DFT results

GGA-PBEsol gives GaBP2 [P3m1] ((0001) biaxial strain, ε = +0.8%) an electron effective mass of 0.33 m_e. r²SCAN predicts that Ga2NAs [P3m1] ([11-20] axis strained uniaxially by +2%) has a mean density of states in a window of roughly ±0.2 eV centred on E_F of 0.115 states/eV per atom.